Computed values

| crystal | system | theory | remark | core-hole screening contribution to the Al 2p3/2 BE shift relative to the substrate signal [eV] |
|---|---|---|---|---|
| F-covered AlN(0001) (3 F per 4 topmost Al) | surface Al atom (bonded to 3 N, and to F of the adsorbate; 1.8 Å below the adsorbate-free surface's top heavy atom) beside intact adsorbed HF, at a coverage of 1.00/nm² | r2SCAN ΔSCF on r2SCAN+rVV10 geometries | its lab check passed, but had no case like this; the slab has an unscreened polarization field; partly dissociated, with a bond stretched by over 18%; a bond of the surface opens | 0.37 |